Calculated properties

formula & space group & case & functional & remark & result \\
\hline
α-Al$_2$O$_3$ (0001) (hydroxylated, bridging OH: 15.3 nm⁻²) & - & C atom (in a molecule with no bond to the surface; bonded to 2 H, O and C) of intact adsorbed SiMe3(OEt), adsorption density 0.73 nm⁻² & r²SCAN ΔSCF on r²SCAN+rVV10 geometries & its lab check passed, but had no case like this & core-level C 1s binding energy (from the vacuum level of the adsorbate-free surface, calibrated to one measured line) 291.26 eV \\
zirconium mononitride (ZrN) & No. 225 & one Ar atom captured by the N monovacancy & PBEsol on rescaled r²SCAN geometries & not checked against measurements; the small cell strains the interstitial, raising its energy & log10 of the vacancies per host atom needed to trap half of the Ar (100 °C) -63.3; log10 of the vacancies per host atom needed to trap half of the Ar (400 °C) -35.0; log10 of the vacancies per host atom needed to trap half of the Ar (800 °C) -21.8 \\
molybdenum occupying one tungsten site in a single layer of 2H-WSe$_2$ in vacuum with both in-plane lattice constants expanded by 2% & - & - & HSE06 & - & most stable charge with Fermi level in mid gap 0.00 e; only stable charge 0.00 e \\
solid Hf(C9H19O4Si2)2(OSiMe3)2 (C9H19O4Si2 has SMILES C[Si](C)(C)OC(=O)C=C([O-])O[Si](C)(C)C) & - & molecular crystal, space group C2/c, Z = 2 in the primitive cell, hypothetical structure based on the Zr analogue & rev-vdW-DF2 & this method missed its lab check on differences between like compounds & change in zero-point energy on sublimation -6.7 kJ/mol \\
thermal Mo ALD on Mo(111) using sequential pulses of CpMo(CO)2(allyl), O$_3$ and H$_2$ & - & doses: 10 Pa for 2 s then 100 Pa for 10 s then 100 Pa for 10 s, with 5 s purges & a mean-field microkinetic model on optB88-vdW//rev-vdW-DF2 (worse than guessing on published processes) & this model missed its lab check; the precursor already loosens a ligand as it lands; the model has no sink for the precursor's carbon, so any that stays limits growth; saturation is unsure, as dense layers rebuild the surface; self-limited growth & net Mo growth per cycle (400 °C) 2.8 atoms/nm² \\
proton dissociation step [TiCl(H$_2$O)$_5$]^2+ <=> [TiCl(OH)(H$_2$O)$_4$]^+ + H^+ in water & - & - & ωB97M-V/C-PCM//B3LYP-D4 with no outer waters and a literature proton hydration energy & the same calculation in ωB97M-V/SMD missed its lab check & pKa at 25 °C -10.0 \\
amorphous In-Ga-Zn oxide (In:Ga:Zn = 2:3:1) & - & O atom (of a hydroxyl; neighbours In at 2.19 Å (which has 6 O), In at 2.20 Å (6 O), In at 2.32 Å (5 O); H at 1.005 Å; 1.01 Å from the defect) at interstitial H (charge +1; as a hydroxyl; nearest metals Ga at 2.6 Å, Zn at 2.6 Å, In at 2.7 Å, In at 2.7 Å and In at 2.7 Å) & HSE06 ΔSCF on r²SCAN geometries & a learned potential made the glass; the structure isn't a minimum in HSE06; includes a lasting rearrangement of the glass; without the cell's charged background, about 0.2 eV higher per unit of positive charge & core-level O 1s binding-energy shift (relative to its element's mean in the defect-free film) 0.90 eV \\
low-cristobalite SiO$_2$ (101) facet terminated by single silanols at 4.9/nm² & - & C atom (in C5H12CuNO; bonded to 3 H and C) of the adsorbed product of the step O-H* + Cu(dmap)2 → O-Cu(dmap)* + Hdmap (dmap = 1-dimethylamino-2-propoxo), adsorption density 0.61 nm⁻² & PBEsol ΔSCF on r²SCAN+rVV10 geometries & not checked against measurements; the product may have lower forms & core-level C 1s binding-energy shift (relative to C bonded to 4 H in gaseous CH4) 0.09 eV \\
4H-SiC & P63mc & Ge on Si's site next to vanadium (V, which isn't a vacancy) on Si's site, 4H polytype, charge 0, spin 1/2, on the hexagonal site of Si and the quasi-cubic site of Si, about Cs symmetry, nucleus: C with 3 Si at 1.86 to 1.89 Å and 1 V at 1.95 Å, 1.95 Å from the atom with the most spin & HSE06 & - & principal ¹³C hyperfine value (smallest in size) -17.0 MHz; principal ¹³C hyperfine value (middle in size) -18.4 MHz; principal ¹³C hyperfine value (largest in size) -20.3 MHz; core-polarization part of the isotropic ¹³C hyperfine coupling 4.12 MHz \\
thermal ALD of CuAl on Al/Cu-terminated η2-CuAl(001) (axes b < c < a) from Cu(acac)2, then Al(CH3)2Cl, then H2 & - & doses: 10 Pa for 2 s then 100 Pa for 10 s then 100 Pa for 10 s, with 5 s purges, acac: acetylacetonate & a mean-field microkinetic model on r²SCAN+rVV10//rev-vdW-DF2 (worse than guessing on published processes) & this model missed its lab check; growth from the precursor alone may be false; the precursor already loosens a ligand as it lands; the model has no sink for the precursor's carbon, so any that stays limits growth; saturation is unsure, as dense layers rebuild the surface; growth, off the film's composition, with solid Al2O3 favoured; the co-reactant alone keeps depositing its own metal; not yet steady & net Al growth per cycle (300 °C) 1.2 atoms/nm²; net Cu growth per cycle (300 °C) 0.36 atoms/nm² \\
gaseous GeBr2I & - & name: dibromoiodogermyl radical & binary-encounter-Bethe (BEB) theory on G0W0 levels//ωB97X-D3(BJ) & not checked against measurements & electron energy at the peak of the ionization cross section 56 eV \\
β-Si$_3$N$_4$(0001) surface with 6.0 F and 6.0 NH per nm² & - & Cl atom (bonded to Zr; one of 4 alike) of intact adsorbed ZrCl4, adsorption density 0.67 nm⁻² & r²SCAN+rVV10 & - & bond length Cl-Zr 2.34 Å; height above the adsorbate-free surface's top heavy atom 2.0 Å \\
the intermediate in the aqueous oxidation of the Si-Si bond of Si(OH)F-Si on an edge of a ten-atom cage cut from silicon and capped with H, as on a (100) face (a cluster model of silicon) by H2O2 with NH3 & - & 3 further explicit waters, etchant at 1 mol/L, its parts already together, multistep oxidation; at this point: adduct & ωB97M-V/SMD//B3LYP-D4 & - & Si-Si Wiberg bond order (bond to the leaving group) 0.86; intrinsic atomic orbital charge on the central Si 1.16 e; intrinsic atomic orbital charge on the leaving Si -0.04 e \\
amorphous Ga-Zn mixed oxide with a molar Ga-to-Zn ratio of 5:1 & - & O atom (bonded to 3 Ga; 3.53 Å from the defect) at interstitial H (charge -1; as H on metal; nearest metals Zn at 1.7 Å, Ga at 1.7 Å, Ga at 2.6 Å, Ga at 2.6 Å and Ga at 3.3 Å) & LAK on r²SCAN geometries & such values missed their lab check; a learned potential made the glass; usually not the lowest form at this charge & quadrupole coupling C_Q of ¹⁷O 4.12 MHz \\
HCl-treated amorphous HfO$_2$ with 6.7 HCl/nm² adsorbed on a surface that started with 6.7 OH/nm² & - & cell area 1.20 nm² & r²SCAN+rVV10 & a rebuilt layer, which a real surface needn't reach; one patch of a glass that a learned potential made & number of broken back bonds in the cell 5 \\
zinc-blende ZnS(110) with one H$_2$S per outermost Zn, two thirds intact and one third as SH + H & - & surface S atom (bonded to 2 H; donating an H bond to S; 1.6 Å above the adsorbate-free surface's top heavy atom) beside reacted aniline (bonded to the surface, from which H2S came loose), adsorption density 0.82 nm⁻² & PBEsol ΔSCF on r²SCAN+rVV10 geometries & its lab check passed, but had no case like this; the surface is metastable, as it has a lower form; other products may be lower & core-level S 2p3/2 binding energy (from the vacuum level of the adsorbate-free surface, calibrated to one measured line) 168.15 eV; core-level S 2p3/2 binding-energy shift (relative to the substrate's own line) 1.68 eV \\
Si(SiH$_3$)$_3$-SiH$_3$ + ClO⁻ reaction in water (Si–Si bond oxidation, silicon cluster model) & - & stepwise oxidative pathway, 1 M etchant, 3 added explicit waters & LC-ωPBE-D3(BJ)/SMD//B3LYP-D4 & this method missed its lab check & Gibbs energy of the reactant complex relative to the separated reactants (25 °C) 44.7 kJ/mol; Gibbs energy of the intermediate relative to the separated reactants (with the bond whole, 25 °C) 48.9 kJ/mol; Gibbs energy of the second transition state relative to the separated reactants (Si-O forms, Si-Si breaks and O-Cl breaks, 25 °C) 74.1 kJ/mol; Gibbs energy of the product complex relative to the separated reactants (25 °C) -420.8 kJ/mol \\
gaseous V(SiMe3)Cl3 & - & name: trichloro(trimethylsilyl)vanadium & G0W0@ωB97X-D3(BJ)//ωB97X-D3(BJ) & not checked against measurements & binding energy of occupied level 19 (counted from the highest, with levels of like energy grouped) 24.4 eV; binding energy of occupied level 20 (counted from the highest, with levels of like energy grouped) 24.9 eV \\
pre-reaction complex of the gas-phase ligand exchange HfHF$_3$ + AlH$_3$ → HfH$_2$F$_2$ + AlH$_2$F & - & total electron spin 0 & ωB97M-V//ωB97X-D3(BJ) & not checked against measurements & enthalpy at 298 K relative to the separated reactants -131.2 kJ/mol \\
a single Cl adatom on Zn(0001) & - & - & r²SCAN+rVV10 & - & distance to the nearest Zn atom (at the easiest hop's saddle) 2.24 Å; height above the clean surface's outermost atom (at the easiest hop's saddle) 2.72 Å; Bader charge (at the easiest hop's saddle) -0.64 e; magnitude of its Hirshfeld spin moment (at the easiest hop's saddle) 0.00 μB \\
HCHO on Al/Cu-terminated θ-CuAl$_2$(101) & - & - & rev-vdW-DF2 & this method missed its lab check & adsorption energy (negative if bound) -1.60 eV; formation energy (against CH4(g), H2O(g) and H2(g)) 0.74 eV \\
gaseous Ni(PF3)3 & - & name: tris(trifluorophosphine)nickel & binary-encounter-Bethe (BEB) theory on G0W0 levels//ωB97X-D3(BJ) & not checked against measurements & total electron-impact ionization cross section at 10 eV 0.240 Å²; total electron-impact ionization cross section at 12 eV 0.717 Å²; total electron-impact ionization cross section at 15 eV 1.53 Å²; total electron-impact ionization cross section at 20 eV 4.00 Å²; total electron-impact ionization cross section at 30 eV 10.3 Å²; total electron-impact ionization cross section at 50 eV 17.2 Å² \\
amorphous In-Ga-Zn-O (In:Ga:Zn = 2:1:2) & - & O atom (of a hydroxyl; neighbours Zn at 2.03 Å (which has 5 O), Zn at 2.20 Å (4 O), In at 2.28 Å (5 O); H at 0.968 Å; 0.97 Å from the defect) at interstitial H (charge +1; as a hydroxyl; nearest metals Zn at 2.5 Å, Zn at 2.6 Å, In at 2.8 Å, In at 2.8 Å and In at 3.2 Å), convolved with a 1 eV broadening function, energies calibrated on the observed peak of ZnO & r²SCAN with a full core hole & not checked against measurements; a learned potential made the glass; includes a lasting rearrangement of the glass & peak cross-section of the O K-edge absorption (1st of 3 peaks) 1.13 Mb; peak cross-section of the O K-edge absorption (2nd of 3 peaks) 0.92 Mb; peak cross-section of the O K-edge absorption (3rd of 3 peaks) 0.42 Mb \\
hydroxylated β-Ga2O3(010), with 5.8 terminal OH and 5.8 bridging OH per nm² & - & reaction O-In(acac)2* + H2O → O-In(OH)(acac)* + Hacac (co-reactant's ligand exchange; following O-H* + In(acac)3 → O-In(acac)2* + Hacac; the grafted In is bonded to one O and two OH of the surface), 1.37 nm² cell & r²SCAN+rVV10 & not checked against measurements; the reference surface relaxed to a lower form & adsorption energy before reaction (negative if bound) -1.04 eV; reaction energy (from the separated reactants to the separated products) 0.63 eV; reaction energy (from the separated reactants to the separated products, at the best site found) 0.14 eV; reaction energy (from the separated reactants to the adsorbed products, before desorption) 0.36 eV; desorption energy of the gaseous product 0.27 eV \\